Simulation summary

Within DFT (r2SCAN), a Zn atom (bonded to 4 O; to 5 O without the defect; 3.56 Å from the defect) at an O vacancy holding two H (charge +2; as one H on metal and a hydroxyl; the missing O was bonded to 2 In and 1 Ga; nearest metals Ga at 1.9 Å, In at 2.0 Å, In at 2.3 Å, Ga at 3.3 Å and Zn at 3.6 Å) in amorphous InGaZnO4 (cooled at 3 K/ps) (remark: not checked against measurements; a learned potential made the glass; without the cell's charged background, about 0.2 eV higher per unit of positive charge; with the core hole its sign may differ) is found to have an initial-state Zn 1s binding-energy shift (relative to its element's mean in the defect-free film) of 0.60 eV and an initial-state Zn 1s binding-energy shift (relative to the same atom without the defect) of 0.21 eV.